Simulation summary

With RPBE + transition-state theory with r²SCAN vibrations, we obtain for vanadium trialuminide in I4/mmm (0.2 at% Al above stoichiometry, D0_22 (tI8) polymorph) (remark: the same calculation in r2SCAN missed its lab check on diffusion in compounds; a lower path may exist) an activation energy for net-transport (non-tracer) diffusion of Al in the basal plane at 300 °C of 2.71 eV, a base-10 logarithm of the in-plane (basal) diffusion coefficient of Al for net transport rather than tracer motion, in cm²/s, at 100 °C of -36.8, a base-10 logarithm of the in-plane (basal) diffusion coefficient of Al for net transport rather than tracer motion, in cm²/s, at 300 °C of -24.0 and a base-10 logarithm of the in-plane (basal) diffusion coefficient of Al for net transport rather than tracer motion, in cm²/s, at 400 °C of -20.5.
With r²SCAN + transition-state theory with r²SCAN vibrations, we obtain for the Al-Lu compound Al₃Lu in Pm3̄m (0.2 at.% Al-rich) (remark: this method missed its lab check on diffusion in compounds; a lower path may exist) an activation energy for net-transport (not tracer) diffusion of Al at 300 °C of 1.71 eV, a log10 D_Al (cm²/s) at 100 °C, net transport, not tracer of -24.3, a log10 D_Al (cm²/s) at 300 °C, net transport, not tracer of -16.2, a log10 D_Al (cm²/s) at 400 °C, net transport, not tracer of -14.0, a D_0 of Al for net transport (not tracer diffusion) of 0.07 cm²/s and a diffusion activation volume of Al, net mass transport rather than tracer of 0.33 atomic volumes.